Task: estimate the PBEsol result for the β-Sn symmetric tilt GB (rotation axis [11̄0], GB plane (114)) (remark: not checked against measurements; a lower structure may exist; may depend on the cell's size).
Answer: W_sep (work of separation) 0.91 J/m²

Q: What does RPBE give for the Σ3 [11̄0] asymmetric tilt grain boundary joining the (441) and (225) planes in rocksalt TiN (remark: not checked against measurements; the cut leaves faces that lie above the crystal's plain ones)?
A: The W_sep (work of separation) is 3.70 J/m².

Q: What does r²SCAN give for the Σ77 (8-23)[11-2] symmetric tilt grain boundary in CsCl-type NiAl (remark: not checked against measurements)?
A: The W_sep (work of separation) is 3.71 J/m².

Q: What does RPBE give for the (413) twin boundary in C11b WSi2 (remark: not checked against measurements)?
A: The W_sep (work of separation) is 2.73 J/m².

Task: estimate the PBEsol result for the CsCl-type RuAl(110)/7.9 H atoms per nm²/CsCl-type RuAl(110) junction (listed in order from bottom to top, close-packed rows aligned in plane) (remark: the same calculation in r2SCAN missed its lab check; an idealized interface).
Answer: minimum work of separation 3.69 J/m²

Q: What does r²SCAN give for the Σ21 (4-21)[11-2] symmetric tilt grain boundary in bcc Ta (remark: not checked against measurements)?
A: The W_sep (work of separation) is 4.24 J/m².

Task: estimate the RPBE result for the Si-terminated fluorite CoSi₂(111)/B/Si-terminated fluorite CoSi₂(111) junction with 8.2 B atoms/nm² (bottom layer first, close-packed rows kept parallel, leads in twinned orientation) (remark: the same calculation in r2SCAN missed its lab check; an idealized interface; the parted faces rebuild).
Answer: minimum work of separation 2.29 J/m²

Task: estimate the r²SCAN result for the Σ53 (720)[001] symmetric tilt grain boundary in fcc Cu (remark: not checked against measurements).
Answer: W_sep (work of separation) 2.79 J/m²

Task: estimate the PBEsol result for the Σ3 (441)/(225)[1-10] asymmetric tilt grain boundary in fcc Rh (remark: not checked against measurements).
Answer: W_sep (work of separation) 4.96 J/m²

Task: estimate the RPBE result for the Σ7 (21-30) twin boundary in WC-type TaN (remark: not checked against measurements; a lower structure may exist).
Answer: W_sep (work of separation) 4.10 J/m²

Task: estimate the RPBE result for the hcp Ru(0001) / 12.3 Cl atoms per nm² / hcp Ru(0001) junction (listed from the bottom up, close-packed rows parallel) (remark: the same calculation in r2SCAN missed its lab check; an idealized interface; a small or negative work is unsure).
Answer: minimum work of separation -0.04 J/m²

Task: estimate the RPBE result for the Σ65 (970)[001] symmetric tilt grain boundary in bcc Mo (remark: not checked against measurements).
Answer: W_sep (work of separation) 4.18 J/m²

Q: What does r²SCAN give for the Σ97 (940)[001] symmetric tilt grain boundary in fcc Al (remark: not checked against measurements)?
A: The W_sep (work of separation) is 1.64 J/m².

Task: estimate the r²SCAN result for the (213̄2) twin–matrix interface in WC-type WC (remark: not checked against measurements).
Answer: W_sep (work of separation) 5.07 J/m²

Task: estimate the RPBE result for the bcc Mo(110) / 7.1 Cl atoms per nm² / bcc W(110) junction (bottom-to-top order, ≤0.3% strain, close-packed directions aligned) (remark: the same calculation in r2SCAN missed its lab check; an idealized interface; a lower structure may exist).
Answer: minimum work of separation 0.79 J/m²

Task: estimate the PBEsol result for the Σ27 (552)[1-10] symmetric tilt grain boundary in CsCl-type RhAl (remark: not checked against measurements).
Answer: W_sep (work of separation) 3.08 J/m²

Task: estimate the RPBE result for the Σ41 (540)[001] symmetric tilt grain boundary in bcc W (remark: not checked against measurements).
Answer: W_sep (work of separation) 4.85 J/m²

Q: What does HSE06 give for the (311) twin boundary in rutile SnO2 (remark: not checked against measurements; the cut leaves faces that lie above the crystal's plain ones)?
A: The W_sep (work of separation) is 2.36 J/m².

Q: What does r²SCAN give for the bcc W(110) / 15.1 O atoms per nm² / fcc Cu(111) junction (listed from the bottom up, matched at 14:18 surface cells, strained by up to 1.3%, each crystal's close-packed rows turned from the last one's by 6°) (remark: this method missed its lab check; an idealized interface)?
A: The minimum work of separation is 0.94 J/m².

Q: What does PBEsol give for the Σ35 (513)[11-2] symmetric tilt grain boundary in CsCl-type IrAl (remark: not checked against measurements)?
A: The W_sep (work of separation) is 3.37 J/m².

Q: What does PBEsol give for a junction of one Al-terminated and one Al₂-terminated θ-CuAl₂(110) electrode separated by a layer of C with an areal density of 11.5 atoms nm⁻² (listed in order from bottom to top, close-packed rows aligned in plane) (remark: the same calculation in r2SCAN missed its lab check; an idealized interface; the parted faces rebuild; a lower structure may exist)?
A: The minimum work of separation is 2.56 J/m².

Task: estimate the RPBE result for the (11-23)[1-100] symmetric tilt grain boundary in hcp Re (remark: not checked against measurements).
Answer: W_sep (work of separation) 5.20 J/m²

Q: What does r²SCAN give for the Σ9 (221)[1-10] symmetric tilt grain boundary in diamond-cubic Ge (remark: not checked against measurements; may not be converged)?
A: The W_sep (work of separation) is 2.35 J/m².

Q: What does PBEsol give for the Σ9 (221)[11̄0] symmetric tilt boundary in fcc Ir (remark: not checked against measurements)?
A: The W_sep (work of separation) is 4.71 J/m².